formula, case, method, remark, result
CF3COOH on Ta-ended bare θ-TaN(0001), "coverage 1.12 per nm², intact", r2SCAN+rVV10, "the surface is metastable, as it has a lower form; at best metastable, as a reacted form is lower in r2SCAN+rVV10", distortion energy of the surface on adsorption 0.16 eV; E_def(adsorbate) 3.92 eV; E_int between the deformed adsorbate and surface -7.20 eV; non-local van der Waals contribution to the adsorption energy -0.45 eV
free-standing monolayer TiS3, -, G₀W₀@r2SCAN, -, calculated band gap 1.37 eV
non-crystalline SiCN hydrogenated to 21 at.% H (cell formula Si46N32C26H28), "one N2 molecule, at one cell's bottleneck, in a ring of 9 Si, 4 C and 5 N atoms, centred 1.38 Å from the nearest atom of the undisturbed glass, closest contact N to H 1.92 Å", r2SCAN+rVV10, "the glass is a bond-switching model; for the intact gas, which may also react with the glass", "jump distance 6.2 Å; largest net host-atom displacement for the hop across the barrier 0.4 Å; migration energy Em for that individual jump from its shallower side, computed with coarser settings 1.59 eV; Em of that single hop from its lower-energy site (coarser settings) 2.24 eV"
"O (interstitial) at a grain boundary in NiAl (CsCl prototype, asymmetric Σ75, (3 -4 0)/(2 -11 10), 52.2°)", "site ranked 17 of 141 from the most stable by a learned potential, 0.81 solute atoms per nm²", r²SCAN, may depend on the cell's size, nearest-neighbor O-Al distance (shortest) 1.79 Å; volume of the O solute's Voronoi cell 10.0 Å3
Si(CH3)3(N(CH3)2) adsorbed on the Mo (110) facet, -, RPBE//rev-vdW-DF2, the same calculation in rev-vdW-DF2 missed its lab check, "adsorption energy, with more negative values meaning stronger binding 0.48 eV; energy of formation from CH4(g), NH3(g), SiH4(g) and H2(g) 3.62 eV"
an isolated pair of neutral Ge and La atoms, "lowest electronic state found, classical scattering by the repulsive part of the potential, by centre-of-mass energy", scalar-relativistic Hartree-Fock, not checked against measurements, momentum-transfer cross section at 100 eV 5.19 Å²; momentum-transfer cross section at 300 eV 3.16 Å²; momentum-transfer cross section at 1000 eV 1.73 Å²; momentum-transfer cross section at 3000 eV 0.905 Å²
amorphous Al2O3 on monolayer WSe2, mean line of the regular O atoms inside the amorphous Al2O3 in a stack, HSE06 ΔSCF on HSE06+D3(BJ) geometries, one small model of the interface, "core-level O 1s binding energy (from the valence band maximum of monolayer WSe2, calibrated to one measured line) 530.81 eV"
gaseous WCpH2, name: (cyclopentadienyl)dihydridotungsten, binary-encounter-Bethe (BEB) theory on Hartree-Fock orbitals with an ωB97M-V threshold, not checked against measurements; Hartree-Fock's electronic state may differ from DFT's; a ground state's spin is unsure, peak value of the total electron ionisation cross-section Q_ion 16.5 Å²; electron energy at the peak of the ionisation cross section 70 eV
amorphous Ga-Zn oxide (Ga:Zn = 1:1), "O atom (of a hydroxyl; neighbours Ga at 1.87 Å (which has 4 O), Ga at 2.06 Å (5 O); H at 0.972 Å; 0.97 Å from the defect) at interstitial H (charge +1; as a hydroxyl; nearest metals Ga at 2.4 Å, Ga at 2.4 Å, Ga at 2.9 Å, Ga at 3.1 Å and Ga at 3.7 Å)", LAK ΔSCF on r2SCAN geometries, "a learned potential made the glass; without the cell's charged background, about 0.2 eV higher per unit of positive charge", O 1s core-level binding energy shift relative to the O average in the defect-free film 1.87 eV
gaseous [MnI2]2, -, PBE0-D3(BJ), a ground state's spin is unsure, energy of the undecet relative to the singlet 8.7 kJ/mol
a single Cu adatom on W(110) with Ge in a quarter of its top layer, -, r2SCAN+rVV10, the added element's arrangement is assumed, "nearest-neighbor W distance at the lowest-energy site 2.57 Å; height h at the preferred adsorption site, above the top atom of the clean surface 1.65 Å; Bader charge at the lowest-energy site -0.22 e; magnitude of the Hirshfeld atomic spin population N↑ − N↓ of the adatom at the minimum-energy site 0.00 Bohr magnetons"
monoclinic hafnium oxide, "Au substituting for Hf (AuHf), in its lowest form at each charge", r²SCAN, not checked against measurements, ε(+1/−1) − Ev 0.82 eV; ∂(ε(+1/-1) − E_VBM)/∂P 12 meV/GPa; pressure coefficient of EC − ε(+1/-1) -6 meV/GPa